{"formula": "c-boron nitride", "case": "applied [110]–[001] shear of +4.5%", "xc": "HSE06+BSE", "refractive index at 589 nm with excitons": 2.246, "observed": "unstrained BN (zincblende, F-43m): refractive index 2.1"}
{"formula": "Zr2As", "sg": "I4/mmm, #139", "case": "+1% strain applied along the [001] axis", "xc": "r2SCAN", "lattice constant a [Å]": 3.933, "lattice constant c [Å]": 15.38, "density [g/cm³]": 7.187, "mean distance to the nearest neighbour [Å]": 2.797, "shortest distance from Zr to its first shell of neighbours [Å]": 2.781, "longest distance from Zr to its first shell of neighbours [Å]": 2.889}